Calculated properties

## C₁₁H₂₃Cl₂NSi₂Ti (P1̄)
r2SCAN+rVV10 shifted to the HSE06 gap results
refractive index at 589 nm for light polarized at 45° to a: 1.76
refractive index at 589 nm for light polarized at 48° to a: 1.77
principal refractive index at 589 nm (axis inclined 32° to c): 1.81

## Rb₂HgGeBr₆ (R3̄)
r2SCAN+rVV10 shifted to the HSE06 gap results
n(E ⊥ c) at 589 nm: 2.35
index of refraction for c-polarized light (589 nm): 2.32

## Li₂SnSiS₄ (Cm)
r2SCAN shifted to the HSE06 gap results
refractive index at 589 nm for light polarized at 56° to a: 2.52
principal refractive index at 589 nm (axis inclined 16° to c): 2.62
refractive index n_b at 589 nm: 2.87

## Nd₂Mo₄O₁₅ (P1̄)
r2SCAN shifted to the HSE06 gap results
principal refractive index at 589 nm (59° from b): 2.04
principal refractive index at 589 nm (axis inclined 27° to c): 2.08
refractive index at 589 nm for light polarized at 27° to a: 2.10

## LaCdSbO (P4/nmm)
r2SCAN shifted to the HSE06 gap results
n(E ⊥ c) at 589 nm: 3.97
index of refraction for c-polarized light (589 nm): 3.77

## RbCa₂IO₆ (Pnnm)
r2SCAN shifted to the HSE06 gap results
index of refraction for a-polarized light (589 nm): 1.79
refractive index n_b at 589 nm: 1.78
index of refraction for c-polarized light (589 nm): 1.77

## CsP (P2₁2₁2₁)
r2SCAN+rVV10 shifted to the HSE06 gap results
index of refraction for a-polarized light (589 nm): 3.05
refractive index n_b at 589 nm: 2.78
index of refraction for c-polarized light (589 nm): 2.75

## Tl₂GeS₃ (P1̄)
r2SCAN+rVV10 shifted to the HSE06 gap results
refractive index at 589 nm for light polarized at 35° to a: 2.77
refractive index at 589 nm for light polarized at 55° to a: 2.85
principal refractive index at 589 nm (axis inclined 26° to c): 3.06

## Li₄OsTcO₆ (C2)
r2SCAN shifted to the HSE06 gap results
principal refractive index at 589 nm (axis inclined 9° to c): 2.06
refractive index at 589 nm for light polarized at 13° to a: 2.41
principal refractive index at 589 nm (8° from b): 3.13

## SrCa₂Sb₂ (P3̄m1)
r2SCAN+rVV10 shifted to the HSE06 gap results
n(E ⊥ c) at 589 nm: 3.21
index of refraction for c-polarized light (589 nm): 3.32

## Bi₂SnF₈ (C2/m)
r2SCAN shifted to the HSE06 gap + spin-orbit coupling results
principal refractive index at 589 nm (axis inclined 27° to c): 1.92
refractive index n_b at 589 nm: 1.95
refractive index at 589 nm for light polarized at 14° to a: 1.95

## LiPbP₃O₉ (P1̄)
r2SCAN shifted to the HSE06 gap results
refractive index at 589 nm for light polarized at 52° to a: 1.71
refractive index at 589 nm for light polarized at 39° to a: 1.73
principal refractive index at 589 nm (47° from b): 1.75

## Na₃MnNp₂Se₆ (C2/m)
r2SCAN+rVV10 shifted to the HSE06 gap results
refractive index n_b at 589 nm: 2.13
index of refraction for a-polarized light (589 nm): 2.14
refractive index along c* at a wavelength of 589 nm: 2.34

## Ca₃USc₂As₆ (C2/m)
r2SCAN shifted to the HSE06 gap results
refractive index at 589 nm nearly normal to the ab plane: 4.24
refractive index at 589 nm for light polarized at 9° to a: 4.87
refractive index n_b at 589 nm: 4.94

## C₁₄H₁₆N₂ (P2₁/c)
r2SCAN+rVV10 shifted to the HSE06 gap results
refractive index n_b at 589 nm: 1.68
refractive index at 589 nm for light polarized at 37° to a: 1.83
principal refractive index at 589 nm (axis inclined 37° to c): 2.08

## TaAsO₄ (Pc)
r2SCAN shifted to the HSE06 gap results
principal refractive index at 589 nm (axis inclined 28° to c): 2.14
refractive index n_b at 589 nm: 2.20
refractive index at 589 nm for light polarized at 39° to a: 2.29

## ThZrGe₂O₈ (I4̄m2)
r2SCAN shifted to the HSE06 gap results
n(E ⊥ c) at 589 nm: 1.91
index of refraction for c-polarized light (589 nm): 1.99

## C₁₂H₁₅ClN₄O₇ (P1̄)
r2SCAN+rVV10 shifted to the HSE06 gap results
principal refractive index at 589 nm (axis inclined 30° to c): 1.62
principal refractive index at 589 nm (37° from b): 1.99
refractive index at 589 nm for light polarized at 54° to a: 2.51

## YAsSe₄ (P1̄)
r2SCAN+rVV10 shifted to the HSE06 gap results
principal refractive index at 589 nm (axis inclined 29° to c): 2.91
principal refractive index at 589 nm (34° from b): 3.27
refractive index at 589 nm for light polarized at 22° to a: 3.32

## Rb₂AgF₆ (I4/mmm)
r2SCAN shifted to the HSE06 gap results
n(E ⊥ c) at 589 nm: 1.76
index of refraction for c-polarized light (589 nm): 1.88

## LiTlFeBr₄ (I4̄)
r2SCAN+U+rVV10 shifted to the HSE06 gap results
n(E ⊥ c) at 589 nm: 1.98
index of refraction for c-polarized light (589 nm): 1.91

## Cs₂NaLi₃Sb₂ (Pm)
r2SCAN+rVV10 shifted to the HSE06 gap results
refractive index n_b at 589 nm: 2.93
refractive index at 589 nm nearly normal to the ab plane: 3.09
refractive index at 589 nm for light polarized at 3° to a: 3.38

## K₂LiAlBi₂ (Ibam)
r2SCAN shifted to the HSE06 gap + spin-orbit coupling results
index of refraction for a-polarized light (589 nm): 3.23
refractive index n_b at 589 nm: 3.35
index of refraction for c-polarized light (589 nm): 3.65

## Ca₃MgBr₆Cl₂ (C2/m)
r2SCAN+rVV10 shifted to the HSE06 gap results
principal refractive index at 589 nm (axis inclined 25° to c): 1.79
refractive index n_b at 589 nm: 1.81
refractive index at 589 nm for light polarized at 22° to a: 1.81

## CrNb₂O₆ (C2/m)
r2SCAN+U shifted to the HSE06 gap results
principal refractive index at 589 nm (axis inclined 15° to c): 2.20
refractive index n_b at 589 nm: 2.36
refractive index at 589 nm for light polarized at 40° to a: 2.88

## TlLaI (P3̄m1)
r2SCAN shifted to the HSE06 gap + spin-orbit coupling results
n(E ⊥ c) at 589 nm: 3.68
index of refraction for c-polarized light (589 nm): 3.35

## RbK2Rh3F12 (R-3m)
r2SCAN shifted to the HSE06 gap results
n(E ⊥ c) at 589 nm: 1.74
index of refraction for c-polarized light (589 nm): 1.64

## CsLiB₂Br₈ (R3̄)
r2SCAN+rVV10 shifted to the HSE06 gap results
n(E ⊥ c) at 589 nm: 1.86
index of refraction for c-polarized light (589 nm): 1.85

## K2Sr2PuO6 (C2/m)
r2SCAN shifted to the HSE06 gap results
refractive index at 589 nm nearly normal to the ab plane: 1.78
refractive index at 589 nm for light polarized at 7° to a: 1.85
refractive index n_b at 589 nm: 1.91

## Ra₃Ta₂O₈ (R3̄m)
r2SCAN shifted to the HSE06 gap results
n(E ⊥ c) at 589 nm: 1.90
index of refraction for c-polarized light (589 nm): 1.91

## KInGa2Cl8 (P-3m1)
r2SCAN+rVV10 shifted to the HSE06 gap results
n(E ⊥ c) at 589 nm: 1.65
index of refraction for c-polarized light (589 nm): 1.68

## LiAgIn₂S₄ (I4̄)
r2SCAN shifted to the HSE06 gap results
n(E ⊥ c) at 589 nm: 2.47
index of refraction for c-polarized light (589 nm): 2.46